Calculated properties

Ba3SrU2O9 (C2) by r²SCAN+U => U-projected spin moment magnitude from a calculation with spin-orbit coupling 0.82 μB
BiNiPuO6 (P-31c) by r²SCAN+U => Ni-projected spin moment magnitude from a calculation with spin-orbit coupling 1.67 μB, Pu-projected spin moment magnitude from a calculation with spin-orbit coupling 1.19 μB
NaPuBr6 (R-3) by r²SCAN+U => Pu-projected spin moment magnitude from a calculation with spin-orbit coupling 3.46 μB
Ba2LaWO6 (C2/m) by r²SCAN+U => W-projected spin moment magnitude from a calculation with spin-orbit coupling 0.41 μB
Cu2FeSbO6 (P1) by r²SCAN+U => Cu-projected spin moment magnitude from a calculation with spin-orbit coupling 0.69 μB, Fe-projected spin moment magnitude from a calculation with spin-orbit coupling 3.95 μB
La2NpHfN4 (P2/m) by DFT (r2SCAN) => Np-projected spin moment magnitude from a calculation with spin-orbit coupling 2.45 μB
La2Ni4IrGe3 (P-4m2) by DFT (r2SCAN) => Ir-projected spin moment magnitude from a calculation with spin-orbit coupling 0.30 μB, total spin magnetization with SOC 0.82 μB per formula unit
LaPuCd2As2O2 (P4mm) by DFT (r2SCAN) => Pu-projected spin moment magnitude from a calculation with spin-orbit coupling 4.19 μB
Ni5RuPt6 (Immm) by DFT (r2SCAN) => Ru-projected spin moment magnitude from a calculation with spin-orbit coupling 1.43 μB, Pt-projected spin moment magnitude from a calculation with spin-orbit coupling 0.34 μB, total spin magnetization with SOC 7.52 μB per formula unit
FrNiFeF6 (Imma) by r²SCAN+U => Ni-projected spin moment magnitude from a calculation with spin-orbit coupling 1.73 μB, Fe-projected spin moment magnitude from a calculation with spin-orbit coupling 4.07 μB, total spin magnetization with SOC 3.00 μB per formula unit
Na2LiNpCl8 (P2/m) by r²SCAN+rVV10 => Np-projected spin moment magnitude from a calculation with spin-orbit coupling 2.00 μB, total spin magnetization with SOC 1.88 μB per formula unit
MgFeIr4Ga2 (P4/mmm) by DFT (r2SCAN) => Fe-projected spin moment magnitude from a calculation with spin-orbit coupling 3.39 μB, Ir-projected spin moment magnitude from a calculation with spin-orbit coupling 0.25 μB, total spin magnetization with SOC 4.33 μB per formula unit
Ti4TaAl3 (P4/mmm) by DFT (r2SCAN) => Ti-projected spin moment magnitude from a calculation with spin-orbit coupling 0.15 μB
MnSn2SbS5 (Cmc21) by r²SCAN+rVV10 => Mn-projected spin moment magnitude from a calculation with spin-orbit coupling 3.50 μB
Mn2HfTaO8 (Cmmm) by r²SCAN+U => Mn-projected spin moment magnitude from a calculation with spin-orbit coupling 3.07 μB
Bi7Fe3Ti3O21 (Cm) by r²SCAN+U => Fe-projected spin moment magnitude from a calculation with spin-orbit coupling 3.87 μB
Fr2KGdAt6 (Fm-3m) by r²SCAN+rVV10 => Gd-projected spin moment magnitude from a calculation with spin-orbit coupling 6.99 μB, total spin magnetization with SOC 6.99 μB per formula unit
KPuSnF6 (P3) by r²SCAN+U => Pu-projected spin moment magnitude from a calculation with spin-orbit coupling 4.35 μB
CuInTiTe3 (Cmcm) by r²SCAN+rVV10 => Ti-projected spin moment magnitude from a calculation with spin-orbit coupling 0.23 μB
Al2PuAmO6 (I-42m) by r²SCAN+U => Pu-projected spin moment magnitude from a calculation with spin-orbit coupling 4.33 μB, Am-projected spin moment magnitude from a calculation with spin-orbit coupling 5.41 μB, total spin magnetization with SOC 10.70 μB per formula unit
Fe7Ir (Im-3m) by DFT (r2SCAN) => Fe-projected spin moment magnitude from a calculation with spin-orbit coupling 2.86 μB, Ir-projected spin moment magnitude from a calculation with spin-orbit coupling 0.68 μB, total spin magnetization with SOC 19.68 μB per formula unit
RbPuSnI6 (P312) by r²SCAN+rVV10 => Pu-projected spin moment magnitude from a calculation with spin-orbit coupling 4.76 μB, total spin magnetization with SOC 4.87 μB per formula unit
FeSbTe (Pmn21) by DFT (r2SCAN) => Fe-projected spin moment magnitude from a calculation with spin-orbit coupling 1.53 μB
AgBi2O4 (P4/ncc) by DFT (r2SCAN) => Ag-projected spin moment magnitude from a calculation with spin-orbit coupling 0.39 μB